First-principles data

Within r2SCAN+rVV10, UYS4 (#12) is found to have an average volume of yttrium atoms by Bader partitioning of 14.6 Å3, an average volume of uranium atoms by Bader partitioning of 18.4 Å3 and an average volume of sulfur atoms by Bader partitioning of 31.2 Å3.
zinc telluride (#186) was studied in r2SCAN+rVV10, where its average volume of zinc atoms by Bader partitioning equals 16.8 Å3 and its average volume of tellurium atoms by Bader partitioning equals 39.4 Å3.
Within r2SCAN, RhY2Ge2 (#127) is found to have an average volume of yttrium atoms by Bader partitioning of 15.7 Å3, an average volume of rhodium atoms by Bader partitioning of 24.5 Å3 and an average volume of germanium atoms by Bader partitioning of 21.9 Å3.
Within r2SCAN, Pd3TiMg2 (#123) is found to have an average volume of magnesium atoms by Bader partitioning of 5.7 Å3, an average volume of titanium atoms by Bader partitioning of 9.8 Å3 and an average volume of palladium atoms by Bader partitioning of 24.8 Å3.
Within r2SCAN, PdMoHf6 (#139) is found to have an average volume of hafnium atoms by Bader partitioning of 19.4 Å3, an average volume of molybdenum atoms by Bader partitioning of 22.4 Å3 and an average volume of palladium atoms by Bader partitioning of 22.2 Å3.
Mo2La2O7 (#88) was studied in r2SCAN+U, where its average volume of lanthanum atoms by Bader partitioning equals 17.8 Å3, its average volume of molybdenum atoms by Bader partitioning equals 11.1 Å3 and its average volume of oxygen atoms by Bader partitioning equals 13.2 Å3.
RuCo4Sc5 (#123) was studied in r2SCAN, where its average volume of scandium atoms by Bader partitioning equals 10.6 Å3, its average volume of cobalt atoms by Bader partitioning equals 20.2 Å3 and its average volume of ruthenium atoms by Bader partitioning equals 23.0 Å3.
BeSiO3 (#72) was studied in r2SCAN, where its average volume of beryllium atoms by Bader partitioning equals 1.4 Å3, its average volume of silicon atoms by Bader partitioning equals 2.7 Å3 and its average volume of oxygen atoms by Bader partitioning equals 16.2 Å3.
2H-tantalum(IV) sulfide (#194) was studied in r2SCAN+rVV10, where its average volume of tantalum atoms by Bader partitioning equals 12.6 Å3 and its average volume of sulfur atoms by Bader partitioning equals 22.9 Å3.
Pr3SiN3Se2 (#148) was studied in r2SCAN, where its average volume of praseodymium atoms by Bader partitioning equals 19.9 Å3, its average volume of silicon atoms by Bader partitioning equals 3.3 Å3, its average volume of nitrogen atoms by Bader partitioning equals 17.0 Å3 and its average volume of selenium atoms by Bader partitioning equals 35.7 Å3.
Nd7AsBr12 (R-3) was studied in r2SCAN+rVV10, where its average volume of neodymium atoms by Bader partitioning equals 21.5 Å3, its average volume of arsenic atoms by Bader partitioning equals 32.1 Å3 and its average volume of bromine atoms by Bader partitioning equals 38.4 Å3.
Cs2Cu2P6O18·8H2O (#2) was studied in r2SCAN+U, where its average volume of cesium atoms by Bader partitioning equals 37.6 Å3, its average volume of copper atoms by Bader partitioning equals 9.5 Å3, its average volume of hydrogen atoms by Bader partitioning equals 1.7 Å3, its average volume of phosphorus atoms by Bader partitioning equals 2.9 Å3 and its average volume of oxygen atoms by Bader partitioning equals 17.0 Å3.